- t-Se, (0001) in-plane biaxial strain of -0.8%: optB88-vdW lowest optical phonon at the zone centre (negative if imaginary) 117.3 cm⁻¹
- L10 FeNi (P4/mmm): PBEsol lowest optical phonon at the zone centre (negative if imaginary) 212.0 cm⁻¹
- BiMoP₃W (Cm): PET-MAD-S 1.6 (machine-learned potential) lowest optical phonon at the zone centre (negative if imaginary) 97.18 cm⁻¹
- GeSi7 (Pmm2): LDA lowest optical phonon at the zone centre (negative if imaginary) 108.7 cm⁻¹
- ordered CdSn₀.₅Ge₀.₅O₃ (R3): SevenNet-0 (machine-learned potential) lowest optical phonon at the zone centre (negative if imaginary) 95.76 cm⁻¹
- O₈PbTi₃ (Cmmm): MACE-MPA-0 (machine-learned potential) lowest optical phonon at the zone centre (negative if imaginary) -122.0 cm⁻¹
- ordered Ta₀.₂₅Nb₀.₇₅P (C2): PET-OMAD-S (machine-learned potential) lowest optical phonon at the zone centre (negative if imaginary) 124.0 cm⁻¹
- MoSTe (R3m), at 1 GPa: PBE+D3(BJ) lowest optical phonon at the zone centre (negative if imaginary) 162.4 cm⁻¹
- CdHg₂S₃ (P3m1): Stillinger-Weber (force field) lowest optical phonon at the zone centre (negative if imaginary) 49.44 cm⁻¹
- IrCuAl (F-43m): PET-OMat-S (machine-learned potential) lowest optical phonon at the zone centre (negative if imaginary) 177.2 cm⁻¹
- CsAu3O2 (P-3m1), -1.5% biaxial strain in the (10-10) plane: PBE lowest optical phonon at the zone centre (negative if imaginary) 21.85 cm⁻¹, mean electronic relative permittivity 4.254, long-wavelength refractive index (mean over directions) 2.063
- Cu₂O₄Pt (I4₁/a): PET-MAD-S 1.6 (machine-learned potential) lowest optical phonon at the zone centre (negative if imaginary) 104.9 cm⁻¹
- CaP₂Zn₂ (P3̄m1), uniaxial strain ∥ [0001]: -3%, transverse dimensions constant: PBEsol lowest optical phonon at the zone centre (negative if imaginary) 95.19 cm⁻¹
- Ga₄NSb₃ (P4̄3m): PBEsol lowest optical phonon at the zone centre (negative if imaginary) 42.44 cm⁻¹
- hexagonal close-packed Rh, +1.6% axial strain in the [112̄0] direction: GFN1-xTB (tight binding) lowest optical phonon at the zone centre (negative if imaginary) 93.34 cm⁻¹
- As₆Ga₇Sb (I4̄m2): PET-OMat-S (machine-learned potential) lowest optical phonon at the zone centre (negative if imaginary) 42.18 cm⁻¹